* AlGa3N3Sb (Cm): GGA-PBEsol E_f -0.22 eV atom⁻¹
* LiRbKSb (F-43m): PET-OMat-S+D3(BJ) (machine-learned potential) E_f -0.16 eV atom⁻¹
* ZnCa2Sr (P4/mmm): HSE E_f -0.08 eV atom⁻¹
* GaZnNiRu (F-43m): r²SCAN E_f -0.28 eV atom⁻¹
* RuPdCaSiGe (C2221): rev-vdW-DF2 E_f -0.64 eV atom⁻¹
* Al4Sn3InLa2 (Amm2): HSE E_f -0.26 eV atom⁻¹
* Ta2CO (P-3m1): OFR2 E_f -0.94 eV atom⁻¹
* Hg5SSeTe3 (R3m): SevenNet-l3i5 (machine-learned potential) E_f -0.15 eV atom⁻¹